CuInP2S6-type monolayer of CuBiP2Se6 in its polar form, the polar form is taken with its dipole pointing up, doped by two symmetric gates, carriers at 300 K, atoms held fixed
functional: r²SCAN+rVV10
remark: not checked against measurements; rough if the carriers fill a light pocket
Fermi-level offset E_F − E_v at a p-type sheet carrier concentration of 10×10¹³ cm⁻²: -29 meV
Fermi-level offset E_F − E_v at a p-type sheet carrier concentration of 3×10¹³ cm⁻²: 20 meV
Fermi-level offset E_F − E_v at a p-type sheet carrier concentration of 1×10¹³ cm⁻²: 53 meV
Fermi level relative to the conduction band minimum at an electron density of 1×10¹³ cm⁻²: 113 meV
Fermi level relative to the conduction band minimum at an electron density of 3×10¹³ cm⁻²: 230 meV